Calculated properties

At the PBEsol level, MgZr₃P (space group Pm-3m) shows an enthalpy of formation of -0.36 eV per atom.

At the PBEsol level, Sr₅CaHg₄ (space group P4/mmm) shows an enthalpy of formation of -0.47 eV per atom.

At the HSE06+D3(BJ) level, YCu2Sc2Te2O4 (space group I4/mmm) (remark: doubtful: it includes the strain energy of another functional's geometry) shows an enthalpy of formation of -2.38 eV per atom.

According to PBEsol, RuAlC (space group P2₁/m) has an enthalpy of formation of 0.36 eV per atom.

At the BEEF-vdW level, Mg₅Hg₃ (space group Cmmm) (remark: doubtful: it includes the strain energy of another functional's geometry) shows an enthalpy of formation of -0.07 eV per atom. In experiments on Mg5Hg3 (P63/mcm), the formation enthalpy is -217 kJ/mol (298 K, Knudsen effusion mass spectrometry).

At the r²SCAN level, Y₄Sn₃Si₅ (space group C2) shows an enthalpy of formation of -0.43 eV per atom.

According to MACE-MPA-0 (machine-learned potential), CsLiSn₄Cl₁₀ (space group I422) has an enthalpy of formation of -1.30 eV per atom.

At the PBEsol level, Ni5Al6 (space group Immm) shows an enthalpy of formation of -0.64 eV per atom.

According to r²SCAN, Sn₂Hg₃Se₂Te₃ (space group C2/m) has an enthalpy of formation of -0.18 eV per atom.

At the r²SCAN level, Ba₄RhAg₃ (space group R-3m) shows an enthalpy of formation of -0.21 eV per atom.

At the PET-OMat-S (machine-learned potential) level, Mn3Pd3Pt2Ni2 (space group P4mm) shows an enthalpy of formation of -0.13 eV per atom.

At the HSE06 level, MgIrLi₂ (space group I4/mmm) (remark: doubtful: it includes the strain energy of another functional's geometry) shows an enthalpy of formation of -0.13 eV per atom.

At the r²SCAN level, Au₇Pd₂In₂ (space group Immm) shows an enthalpy of formation of -0.21 eV per atom.

At the r²SCAN+rVV10 level, SnS2O8 (space group C2/m) shows an enthalpy of formation of -1.45 eV per atom. When SnS2O8 (phase not stated) is measured, the formation enthalpy is -1.535 eV/atom (298 K).

At the PBEsol level, Rb₂SrCdSb₂ (space group P-4m2) shows an enthalpy of formation of -0.59 eV per atom.

According to PET-OMat-S (machine-learned potential), VRu3 (space group Pm-3m) has an enthalpy of formation of -0.07 eV per atom.

According to HSE06, RbKSc₂S₄ (space group P-6m2) has an enthalpy of formation of -1.92 eV per atom.

According to r²SCAN+D3(BJ), Ga₂AlN₂Sb (space group P6₃mc) has an enthalpy of formation of -0.33 eV per atom.

At the r²SCAN level, BaNiPb₃ (space group I4mm) shows an enthalpy of formation of -0.38 eV per atom.

According to optPBE-vdW, Hf₂CrN (space group P6₃/mmc) (remark: not the ground state; doubtful: it includes the strain energy of another functional's geometry) has an enthalpy of formation of -0.71 eV per atom.

At the rVV10 level, C₁₈F₁₂ (space group C2/c) shows an enthalpy of formation of -0.73 eV per atom.

At the r²SCAN+SOC level, W₃Nb₃Pt₂ (space group Pmm2) shows an enthalpy of formation of -0.20 eV per atom.

According to rev-vdW-DF2, HfZrSnSe₆ (space group P312) has an enthalpy of formation of -0.96 eV per atom.

According to PBEsol, Al₂BN₂Sb (space group P3m1) has an enthalpy of formation of -0.48 eV per atom.

According to rev-vdW-DF2, W2MoSe3STe2 (space group P1) (P1 order with 46% unlike pairs) has an enthalpy of formation of -0.47 eV per atom.

At the SevenNet-l3i5+D3(BJ) (machine-learned potential) level, C₄H₁₂F₂CuN₂₀ (space group P4nc) shows an enthalpy of formation of -0.19 eV per atom.

At the MACE-MPA-0 (machine-learned potential) level, NaCa₂BiO₅ (space group Immm) shows an enthalpy of formation of -2.01 eV per atom.

At the MS-B86bl level, Ti4Ga3Al (space group Pmm2) shows an enthalpy of formation of -0.47 eV per atom.

According to TPSS, HfZr₄MoSi₄ (space group P4/m) (remark: doubtful: it includes the strain energy of another functional's geometry) has an enthalpy of formation of -0.89 eV per atom.

According to r²SCAN, V₂CrRh₅ (space group Imm2) (remark: doubtful) has an enthalpy of formation of -0.31 eV per atom.

According to GAM, SrCdW2O8 (space group I-4) has an enthalpy of formation of -1.96 eV per atom.

At the TPSS level, Zr2TiCN2 (space group P3m1) (remark: doubtful: it includes the strain energy of another functional's geometry) shows an enthalpy of formation of -1.56 eV per atom.